First-principles data

Crystal & Space group & Method & Result \\
\hline
RhAl$_{6}$ & Cmcm & r²SCAN & principal component of the electric field gradient at the rhodium site 2.83 ×10²¹ V/m²; EFG asymmetry parameter η at the Rh site 0.65 \\
CaAu$_{2}$SnSe$_{4}$ & I222 & r2SCAN+rVV10 & principal component of the electric field gradient at the selenium site -27.1 ×10²¹ V/m²; EFG asymmetry parameter η at the Se site 0.81 \\
AgMo6Br13 & P-1 & r2SCAN+U+rVV10 & principal component of the electric field gradient at the silver site 6.50 ×10²¹ V/m²; EFG asymmetry parameter η at the Ag site 0.57 \\
CoNi & I4$_{1}$/amd & r²SCAN & principal component of the electric field gradient at the cobalt site 1.71 ×10²¹ V/m²; EFG asymmetry parameter η at the Co site 0.00; magnitude of C$_{Q}$(Co) 17.3 MHz; highest NQR transition frequency for Co 3.72 MHz; principal component of the electric field gradient at the nickel site 0.45 ×10²¹ V/m²; EFG asymmetry parameter η at the Ni site 0.00 \\
RbLiCaBr$_{4}$ & P2$_{1}$/m & r2SCAN+rVV10 & principal component of the electric field gradient at the rubidium site -3.22 ×10²¹ V/m²; EFG asymmetry parameter η at the Rb site 0.06; magnitude of C$_{Q}$(Rb) 10.4 MHz; highest NQR transition frequency for Rb 5.20 MHz; principal component of the electric field gradient at the lithium site -0.029 ×10²¹ V/m²; EFG asymmetry parameter η at the Li site 0.71 \\
ScMgZrZn & P4mm & r²SCAN & principal component of the electric field gradient at the scandium site -0.60 ×10²¹ V/m²; EFG asymmetry parameter η at the Sc site 0.00; magnitude of C$_{Q}$(Sc) 3.21 MHz; highest NQR transition frequency for Sc 0.688 MHz; principal component of the electric field gradient at the magnesium site 0.04 ×10²¹ V/m²; EFG asymmetry parameter η at the Mg site 0.00 \\
SnAs$_{2}$Te$_{4}$ & Cmcm & r2SCAN+rVV10 & principal component of the electric field gradient at the tin site 21.1 ×10²¹ V/m²; EFG asymmetry parameter η at the Sn site 0.30; principal component of the electric field gradient at the arsenic site 2.11 ×10²¹ V/m²; EFG asymmetry parameter η at the As site 0.96; magnitude of C$_{Q}$(As) 15.9 MHz; highest NQR transition frequency for As 9.07 MHz \\
NiCu$_{2}$Au$_{2}$ & C2/m & r²SCAN & principal component of the electric field gradient at the nickel site -1.58 ×10²¹ V/m²; EFG asymmetry parameter η at the Ni site 0.95; magnitude of C$_{Q}$(Ni) 6.19 MHz; highest NQR transition frequency for Ni 3.53 MHz; principal component of the electric field gradient at the copper site -0.65 ×10²¹ V/m²; EFG asymmetry parameter η at the Cu site 0.95 \\
C$_{10}$H$_{16}$MnO$_{9}$S & P2$_{1}$ & r2SCAN+rVV10 & principal component of the electric field gradient at the manganese site 1.49 ×10²¹ V/m²; EFG asymmetry parameter η at the Mn site 0.59; magnitude of C$_{Q}$(Mn) 11.9 MHz; highest NQR transition frequency for Mn 3.36 MHz; principal component of the electric field gradient at the sulfur site -25.5 ×10²¹ V/m²; EFG asymmetry parameter η at the S site 0.65 \\
Y$_{3}$ScRu$_{4}$ & P4/mmm & r²SCAN & principal component of the electric field gradient at the scandium site 1.21 ×10²¹ V/m²; EFG asymmetry parameter η at the Sc site 0.00; magnitude of C$_{Q}$(Sc) 6.45 MHz; highest NQR transition frequency for Sc 1.38 MHz \\
Na$_{3}$Er$_{2}$SbTe$_{6}$ & C2/m & r2SCAN+rVV10 & principal component of the electric field gradient at the antimony site -3.26 ×10²¹ V/m²; EFG asymmetry parameter η at the Sb site 0.02; magnitude of C$_{Q}$(Sb) 42.8 MHz; highest NQR transition frequency for Sb 12.8 MHz \\
C$_{20}$H$_{24}$Cl$_{6}$Sn$_{2}$ & P-1 & r2SCAN+rVV10 & principal component of the electric field gradient at the tin site -24.0 ×10²¹ V/m²; EFG asymmetry parameter η at the Sn site 0.18 \\
yttrium hexacyanocobaltate & P6$_{3}$/mmc & r²SCAN & principal component of the electric field gradient at the yttrium site -9.98 ×10²¹ V/m²; EFG asymmetry parameter η at the Y site 0.00; principal component of the electric field gradient at the cobalt site -0.172 ×10²¹ V/m²; EFG asymmetry parameter η at the Co site 0.00; magnitude of C$_{Q}$(Co) 1.75 MHz; highest NQR transition frequency for Co 0.375 MHz \\
NiSn$_{2}$ & P-1 & r²SCAN & principal component of the electric field gradient at the nickel site -2.40 ×10²¹ V/m²; EFG asymmetry parameter η at the Ni site 0.13; magnitude of C$_{Q}$(Ni) 9.40 MHz; highest NQR transition frequency for Ni 4.72 MHz \\
SrNbTeO6 & P-31c & r²SCAN & principal component of the electric field gradient at the strontium site -0.62 ×10²¹ V/m²; EFG asymmetry parameter η at the Sr site 0.00; magnitude of C$_{Q}$(Sr) 4.54 MHz; highest NQR transition frequency for Sr 0.756 MHz; principal component of the electric field gradient at the niobium site 0.20 ×10²¹ V/m²; EFG asymmetry parameter η at the Nb site 0.00 \\
LiAgMnCl$_{6}$ & P-31c & r2SCAN+U & principal component of the electric field gradient at the manganese site -0.114 ×10²¹ V/m²; EFG asymmetry parameter η at the Mn site 0.00; magnitude of C$_{Q}$(Mn) 0.909 MHz; highest NQR transition frequency for Mn 0.273 MHz; principal component of the electric field gradient at the chlorine site 19.4 ×10²¹ V/m²; EFG asymmetry parameter η at the Cl site 0.43 \\
Tl$_{2}$TiW$_{3}$O$_{12}$ & R-3m & r²SCAN & principal component of the electric field gradient at the tungsten site -25.3 ×10²¹ V/m²; EFG asymmetry parameter η at the W site 0.41 \\
ScAuIn$_{2}$ & I4/mmm & r²SCAN & principal component of the electric field gradient at the scandium site 0.23 ×10²¹ V/m²; EFG asymmetry parameter η at the Sc site 0.00; magnitude of C$_{Q}$(Sc) 1.24 MHz; highest NQR transition frequency for Sc 0.265 MHz \\
C$_{8}$H$_{21}$Cl$_{2}$NOPdS$_{2}$ & P-1 & r2SCAN+rVV10 & principal component of the electric field gradient at the nitrogen site -3.81 ×10²¹ V/m²; EFG asymmetry parameter η at the N site 0.66; magnitude of C$_{Q}$(N) 1.88 MHz; highest NQR transition frequency for N 1.72 MHz; principal component of the electric field gradient at the oxygen site -14.3 ×10²¹ V/m²; EFG asymmetry parameter η at the O site 0.80 \\
SrMgSbBr & R-3m & r2SCAN+rVV10 & principal component of the electric field gradient at the bromine site -2.70 ×10²¹ V/m²; EFG asymmetry parameter η at the Br site 0.00; magnitude of C$_{Q}$(Br) 20.1 MHz; highest NQR transition frequency for Br 10.1 MHz \\
Ti$_{2}$MnNiRh$_{2}$Al$_{2}$ & P-4m2 & r²SCAN & principal component of the electric field gradient at the titanium site -1.10 ×10²¹ V/m²; EFG asymmetry parameter η at the Ti site 0.99; magnitude of C$_{Q}$(Ti) 6.55 MHz; highest NQR transition frequency for Ti 1.26 MHz; principal component of the electric field gradient at the manganese site -1.08 ×10²¹ V/m²; EFG asymmetry parameter η at the Mn site 0.00 \\
CaLa$_{5}$Te$_{6}$ & C2/m & r2SCAN+rVV10 & principal component of the electric field gradient at the calcium site -0.04 ×10²¹ V/m² \\
NaLa2NpO6 & P21/c & r2SCAN+U & principal component of the electric field gradient at the sodium site 1.85 ×10²¹ V/m²; EFG asymmetry parameter η at the Na site 0.16; magnitude of C$_{Q}$(Na) 4.65 MHz; highest NQR transition frequency for Na 2.34 MHz; principal component of the electric field gradient at the lanthanum site 18.8 ×10²¹ V/m²; EFG asymmetry parameter η at the La site 0.47 \\
Ti$_{4}$Fe$_{3}$Co$_{2}$ & P-3m1 & r²SCAN & principal component of the electric field gradient at the cobalt site -0.82 ×10²¹ V/m²; EFG asymmetry parameter η at the Co site 0.00; magnitude of C$_{Q}$(Co) 8.34 MHz; highest NQR transition frequency for Co 1.79 MHz \\